Task: estimate the r2SCAN+rVV10 result for the band of the Si-H stretch of SiH bonded to three Si (12 modes per cell) on hydrogen-terminated silicon (110) with one hydrogen atom on every surface atom (in-plane cell area of 1.3 nm²) (remark: not checked against measurements; this method's intensities are noisy on Si and Ge, and weak ones by twofold or more).
Answer: IR band intensity per simulation cell (electric field along the surface normal) 110 km/mol

Task: estimate the r2SCAN+rVV10 result for the band of the O-H stretch of weakly hydrogen-bonded OH bonded to Si (one mode per cell) at the reacting site after the step O-H* + Hf(OMe)4 → O-Hf(OMe)3* + MeOH on α-cristobalite SiO2(101) with 4.9 single silanols per nm² (1.6 nm² cell) (remark: not checked against measurements; the product may have lower forms).
Answer: IR band intensity per simulation cell (electric field along the surface normal) 12 km/mol